rev-vdW-DF2 run on SiH3Cl adsorbed on Si-terminated Mo3Si(110) precovered with 7.4 Br per nm², 1.35 nm² cell (remark: this method missed its lab check on clean surfaces) finished: chemisorption or physisorption energy (negative if bound) = -0.26 eV
optB88-vdW//rev-vdW-DF2 run on atomic I adsorbed on Si-terminated CoSi2(111) precovered with 2.7 Me-amd per nm², 1.49 nm² cell, Me-amd: N,N'-dimethylacetamidinate (remark: the same calculation in rev-vdW-DF2 missed its lab check on clean surfaces; the layer rearranges into a lower form than its reference; the layer has a lower arrangement that the search missed) finished: chemisorption or physisorption energy (negative if bound) = -2.87 eV
optB88-vdW//rev-vdW-DF2 run on BH3 on the (211) surface of rhodium precovered with 10.3 boron atoms per nm², slab area 1.07 × 10⁻¹⁴ cm² per cell (remark: the same calculation in rev-vdW-DF2 missed its lab check on clean surfaces) finished: chemisorption or physisorption energy (negative if bound) = -2.40 eV, weakening of adsorption relative to the clean surface (positive if weaker) = 0.12 eV
HSE06-D3//r²SCAN+rVV10 run on SiMe3(NMe2) adsorbed on α-quartz SiO2(10-10) with 7.6 vicinal silanols per nm², coverage 0.76 per nm², intact (remark: the same calculation in r2SCAN+rVV10 missed its lab check; at best metastable, as a reacted form is lower in r2SCAN+rVV10) finished: E_slab+ads − E_slab − E_ads,free = -0.93 eV
RPBE//rev-vdW-DF2 run on HCl adsorbed on a silicon-terminated TaSi2(10-12) slab precovered with 9.2 chlorine atoms per nm², slab area 1.53 × 10⁻¹⁴ cm² per cell (remark: the same calculation in rev-vdW-DF2 missed its lab check on clean surfaces; the surface itself rearranges; the layer has a lower arrangement that the search missed; may include a further rebuilding of the surface; the layer is metastable) finished: chemisorption or physisorption energy (negative if bound) = 0.04 eV, weakening of adsorption relative to the clean surface (positive if weaker) = 0.03 eV
rev-vdW-DF2//r²SCAN+rVV10 run on Si2H6 adsorbed on Si(100)-(2×1), with one NH2 and one H on each dimer, and every NH2 on the same side of the row, coverage 0.85 per nm², intact (remark: not checked against measurements; at best metastable, as a reacted form is lower in r2SCAN+rVV10) finished: E_slab+ads − E_slab − E_ads,free = -0.30 eV
RPBE-D3//r²SCAN+rVV10 run on SiMe3(NHSiMe3) adsorbed on hydroxylated monoclinic HfO2(001), with 7.6 bridging OH per nm², molecular adsorption, coverage 0.95 nm⁻² (remark: not checked against measurements) finished: E_slab+ads − E_slab − E_ads,free = -1.01 eV
r²SCAN+rVV10//rev-vdW-DF2 run on IrF6 adsorbed on Si-terminated IrSi(011) (axes b < a < c) precovered with 5.1 F per nm², slab area 1.57 × 10⁻¹⁴ cm² per cell (remark: the same calculation in rev-vdW-DF2 missed its lab check on clean surfaces; an adsorbed state may be short-lived) finished: chemisorption or physisorption energy (negative if bound) = -1.59 eV